DFT results

| Formula | System | Theory | Remark | Preferred charge state with EF at the top of the valence band of monoclinic ZrO2 [e] | Thermodynamically stable charge q with EF at EC of monoclinic ZrO2 [e] |
|---|---|---|---|---|---|
| interstitial hydrogen close to the interface of m-ZrO2(001) with amorphous SiO2 | on the a-SiO2 side, 0.1 Å from interface 1, bonds: 1 O at charge +1, 1 Si and 1 Zr at charge -1 | HISS | one site in one model; shallow levels aren't counted | 1 | -1 |